gaseous Nb(O)HEt2, name: diethylhydridooxoniobium / ωB97M-V//ωB97X-D3(BJ) / C 2p contribution to the orbital from which the electron is removed in vertical ionisation: 71 % / H 1s contribution to the orbital from which the electron is removed in vertical ionisation: 12 % / Nb 4d contribution to the orbital from which the electron is removed in vertical ionisation: 6 % / O 2p contribution to the orbital from which the electron is removed in vertical ionisation: 4 % / RMS radius of the orbital vacated by vertical ionization: 2.0 angstrom
gaseous MgCpCl, name: chloro(cyclopentadienyl)magnesium / ωB97M-V//ωB97X-D3(BJ) / C 2p contribution to the orbital from which the electron is removed in vertical ionisation: 96 % / RMS radius of the orbital vacated by vertical ionization: 1.7 angstrom
gaseous TiCl3(hfac), name: trichloro(hexafluoroacetylacetonato)titanium / ωB97M-V//ωB97X-D3(BJ) / C 2p contribution to the orbital from which the electron is removed in vertical ionisation: 51 % / O 2p contribution to the orbital from which the electron is removed in vertical ionisation: 34 % / Cl 3p contribution to the orbital from which the electron is removed in vertical ionisation: 10 % / RMS radius of the orbital vacated by vertical ionization: 2.0 angstrom
gaseous Nb(iPr)F4, name: tetrafluoro(isopropyl)niobium / ωB97M-V//ωB97X-D3(BJ) / C 2p contribution to the orbital from which the electron is removed in vertical ionisation: 50 % / Nb 4d contribution to the orbital from which the electron is removed in vertical ionisation: 22 % / H 1s contribution to the orbital from which the electron is removed in vertical ionisation: 15 % / F 2p contribution to the orbital from which the electron is removed in vertical ionisation: 6 % / RMS radius of the orbital vacated by vertical ionization: 1.8 angstrom